Simulation summary

With HSE06 on r2SCAN geometries, we obtain for an H atom (of a hydroxyl; nearest O at 0.982 and 1.77 Å; its O has Ga at 2.01 Å (which has 5 O), In at 2.13 Å (5 O), In at 2.44 Å (6 O)) at interstitial H (charge -1; as a hydroxyl; nearest metals Ga at 2.3 Å, Ga at 2.5 Å, In at 2.6 Å, Ga at 2.6 Å and In at 2.9 Å) in amorphous In-Ga-O with In:Ga = 1:1 (remark: such values missed their lab check, which had only other elements; a learned potential made the glass; metals trap two of the electrons, and in HSE06 such forms are almost never as stable as charge +1; includes a lasting rearrangement of the glass) a ²H C_Q of 0.231 MHz and a quadrupole asymmetry parameter η of 0.06. With RPBE//r2SCAN+rVV10, we obtain for the ligand transfer F* + AlCl(CH3)2 → Cl* + AlF(CH3)2, which hands Cl to a top Al atom (originally bonded to 5 F) on α-AlF3(01-12) at its fivefold site (1.92 nm² cell) (remark: not checked against measurements; the ligand ends on another atom) a reaction energy from the most stable bound state found to the separated products of 1.67 eV. Calculations on a tungsten substitutional on germanium in tetragonal GeO<sub>2</sub> (charge +1, spin 1/2, about D2h symmetry, nucleus: O with 3 Ge at 1.85 to 1.92 Å, 4.51 Å from the atom with the most spin, mean of 4 alike) with HSE06 yield an isotropic ¹⁷O hyperfine constant A<sub>iso</sub> of -1.37 MHz, an anisotropic ¹⁷O hyperfine coupling constant b (A∥ = a + 2b) of -0.51 MHz, a ¹⁷O NQCC of 7.89 MHz, a η of 0.12, a spin-up minus spin-down electron count in the atom's Voronoi cell of 0.002 electrons and a N<sub>p</sub>↑ − N<sub>p</sub>↓ in the atom's PAW sphere of 0.002 electrons. With r2SCAN+rVV10, we obtain for a shorted capacitor of polar (Pca21) Hf0.5Zr0.5O2 (001) between Si-ended CoSi2(001) electrodes (8 cation planes thick, ordered alloy, fluorite-type CoSi2 strained to fit the film, abrupt single-domain model, polarization counted from cubic fluorite, with 1/2 O added and 1/2 H added for each outermost cation at its top interface, at the top electrode) (remark: this method missed its lab check; the electrode is strained by up to 5.1%; an electrode reconstructed; electrons in the film probably pin an interface's barrier; includes any change in the interface's bonding) an electron barrier change ΔΦ<sub>n</sub> upon polarization switching (away from the electrode minus toward it) of 2.06 eV. With HSE06 ΔSCF on r2SCAN+rVV10 geometries, we obtain for a surface Hf atom (bonded to 5 O, and to F of the adsorbate; 1.4 Å below the adsorbate-free surface's top heavy atom) beside reacted WF6 (split into F5H2NW (with NH2 from the slab, on Hf and O) and F (on Hf)) on aminated monoclinic HfO2(001), with 3.8 bridging NH2 and 3.8 bridging OH per nm² (coverage 0.95 per nm²) (remark: its lab check passed, but had no case like this; the surface is metastable, as it has a lower form; its calibration, in a metal, may not carry over; other products may be lower; less sure for a transition metal in a compound) a binding energy E<sub>b</sub> of the hafnium 4f7/2 level with respect to the vacuum level of the surface without adsorbates (calibrated to one measured line) of 20.80 eV. Calculations on an O atom (bonded to 2 In and 2 Zn; 3.48 Å from the defect) at two interstitial H from a split H2 (charge 0; as one H on metal and a hydroxyl; the metals nearest to either H are Zn at 1.7 Å, In at 2.1 Å, In at 2.6 Å, In at 2.8 Å and In at 2.9 Å) in amorphous In-Zn-O with In:Zn = 2:1 with LAK on r2SCAN geometries (remark: such values missed their lab check; a learned potential made the glass) yield a ¹⁷O quadrupolar coupling constant C_Q of 3.01 MHz. With r2SCAN+rVV10, we obtain for the reaction N-H* + Al(iBu)3 → N-Al(iBu)2* + isobutane (first ligand exchange) on β-Si<sub>3</sub>N<sub>4</sub>(0001) terminated with 6.0 NH<sub>2</sub> and 6.0 NH groups per nm² (in-plane supercell area of 1.50 nm²) (remark: not checked against measurements) a binding energy of the reactant to the surface (negative if bound) of -1.82 eV, an overall reaction energy ΔE (isolated reactants → isolated products) of -1.53 eV, a reaction energy from separated reactants to separated products at the most favorable site found of -1.88 eV, a reaction energy from isolated reactants to adsorbed products (before desorption) of -1.88 eV and a desorption energy of the gas-phase product of 0.35 eV. With r2SCAN+rVV10, we obtain for the etch step (*Si)2(*SiH)SiH + HCl(g) → (*Si)(*SiH)SiHCl + *SiH (HCl breaking the Si-Si back bond; doped with P; P in place of a subsurface Si, two bonds from the site) on Si(100)-(2×1), with one H on each dimer atom (1.18 nm² cell) (remark: not checked against measurements; a state is metallic, and so sensitive to the k-mesh) an adsorption energy ΔE<sub>ads</sub> of the unreacted species (more negative = more strongly bound) of -0.20 eV and a relative energy of the product at the best site found (separated reactants as zero) of -0.21 eV. With HSE06, we obtain for a silicon substitutional on boron neighboring a boron vacancy in zinc-blende BN (charge +1, spin 3/2, about Cs symmetry, nucleus: Si with 4 N at 1.65 to 1.71 Å, part of the defect, 4.03 Å from the atom with the most spin) (remark: the isotropic part lacks core polarization) a ²⁹Si HFC A<sub>xx</sub> (principal value of smallest magnitude) of 3.10 MHz, an intermediate-magnitude principal value of the ²⁹Si hyperfine tensor of 4.05 MHz and a ²⁹Si principal hyperfine coupling constant of largest magnitude of 4.21 MHz. With HSE06, we obtain for defect complex of Si_Al and H near the interface of amorphous Al<sub>2</sub>O<sub>3</sub> on amorphous InGaZnO<sub>4</sub> (within non-crystalline Al<sub>2</sub>O<sub>3</sub>, 0.9 Å from interface no. 1) (remark: one site in one model; a metastable level; the passivant doesn't stay bonded at the defect; this method missed its lab check) a thermodynamic charge-state transition energy (+1/0) measured from the valence band top of amorphous InGaZnO<sub>4</sub> of 1.48 eV. With r2SCAN molecular dynamics, we obtain for the O PKA in indium gallium zinc oxide InGaZnO<sub>4</sub> (layered Ga/Zn-ordered phase, b < a < c, coordinated to 2 Ga + 2 Zn, 182 atoms, T = 0 K, direction [-0.03 -1 -0.16] at 44° to the closest bond, passing 0.7 Å from the Ga atom 3.9 Å along the path, one run at 17.2 eV recoil) (remark: may be off, as a trajectory didn't conserve energy well; may depend on the k-points and the cell's size) a potential energy relative to the perfect crystal at 313.71 fs of 10.30 eV and a potential energy relative to the perfect crystal at 467.46 fs of 9.49 eV. With r2SCAN+rVV10, we obtain for an iodine substitutional on tellurium in Bi<sub>3</sub>SbTe<sub>6</sub> (R-3m, No. 166) (chemically ordered alloy, 3a site, 6 Bi neighbors, mean bond length 3.26 Å) a Bader charge of the I atom in charge state +1 of -0.51 e.